First-principles data

* ZrAuIn, (10-10) film, about 12 Å thick (on the ordered crystal's own axes): LDA work function 4.25 eV
* Y4Ru3Ni, (100)-oriented slab, approx. thickness: 7 Å, orientation: {110} (parent cubic basis), substitution: Pt for outermost Ni: rev-vdW-DF2 work function 4.08 eV
* Nb6WPt (space group I4/mmm), (100) face, 9.2 Å thick: HSE06 work function 4.41 eV
* Hf2TiNbN4 (space group I-4m2), (100) surface, 6.6 Å film: r2SCAN work function 2.29 eV
* VSe5 (space group Cmcm), freestanding sheet, thickness of 2 layers: HSE12s (remark: doubtful) work function 4.52 eV
* Mg2IrSi2 (space group P4/mbm), (100) face, 15.5 Å thick: HSE12s+SOC work function 4.12 eV
* Zr4PtAg (space group P4/mmm), (110) surface, 9.4 Å film: r2SCAN work function 3.72 eV
* CoNi2Sn4 (space group C2/m), (001) surface, 10.0 Å film: HSE06 work function 4.13 eV
* Pd5Au7, (100)-oriented slab, ~13 Å thick ({10-12} of the parent hexagonal lattice): PBEsol work function 5.31 eV
* WMn2Ga (space group Fm-3m), (110) face, 4.1 Å thick: PBEsol work function 4.78 eV
* Ni2Si (space group P4/nmm), (100) face, 15.3 Å thick: HSE06 work function 4.76 eV [measured: Ni2Si (Pnma): work function 4.79 eV (polycrystal)]
* Fe5Pt (space group R-3m), (11-20) face, 5.8 Å thick: r2SCAN (remark: not the ground state) work function 4.29 eV
* Cd4SnS5 (space group I4/mmm), (110) surface, 10.9 Å film: PBEsol work function 4.35 eV
* Ti3MoAl2 (space group P-3m1), (10-10) face, 7.7 Å thick: LDA work function 4.01 eV
* AgCu3 (space group P4/mmm), (110) face, 9.5 Å thick: LDA work function 4.65 eV
* MoCoGe (space group Pnma), (001) face, 3.5 Å thick: r2SCAN work function 4.48 eV
* NiSn3 (space group P63/m), (0001) face, 7.9 Å thick: r2SCAN work function 4.18 eV
* Hf3Nb2C3N2 (space group I4/mmm), (001) face, 11.3 Å thick: PBEsol work function 3.65 eV
* HfVSe3Te (space group Cm), freestanding sheet, layer number N = 1: PBEsol (remark: doubtful) work function 5.28 eV
* ThRuSi3 (space group I4mm), (100) face, 4.2 Å thick: MS1 work function 4.17 eV
* Ta5Ni8 (space group R-3m), (10-11) face, 4.1 Å thick: r2SCAN+rVV10 work function 4.67 eV
* Hf3N (space group P6322), (11-20) surface, 8.3 Å film: r2SCAN work function 3.41 eV
* Ta2Nb2CN (space group P3m1), (11-20) face, 4.7 Å thick: HSE06 work function 3.46 eV
* Hf6VAs2 (space group P-62m), (10-10) face, 19.1 Å thick: PBEsol work function 3.75 eV